Simulation summary

Calculations on Mn5Cl8 in C2/m with r2SCAN+U+rVV10 yield a calculated density of 3.15 g/cm3 and a ΔE vs. competing phases of 93 meV/atom.
With r2SCAN, we obtain for tetragonal Mn<sub>4</sub>PdAu in P4/mmm a mean atomic volume of 15 Å^3/atom.
With r2SCAN+U+rVV10, we obtain for monoclinic MnTiI<sub>2</sub>Cl<sub>2</sub> in P2/m a formation energy per atom of -1.3 eV atom⁻¹.
Calculations on Cs2CuTaS4 in Fddd with HSEsol yield a theoretical smallest direct gap of 3.69 eV, a theoretical SOC-corrected band gap of 3.31 eV, a calculated density of 4.38 g/cm3 and a ΔE vs. competing phases of -19 meV/atom.